Simulation summary

1. ordered Mg0.5Zn0.5CN2 in R-3m, #166, superlattice, 1/1 stacking: r²SCAN atomic volume 10.7 A^3/atom
2. ordered ZrIn0.5Al0.5 in Cmmm, #65: OFR2 atomic volume 20.2 A^3/atom
3. Y4PdAuPb2 in Pm, #6, superlattice, 1/1 stacking: PET-OMAD-S (machine-learned potential) atomic volume 25.2 A^3/atom
4. RhBiS in P213: r²SCAN atomic volume 19.7 A^3/atom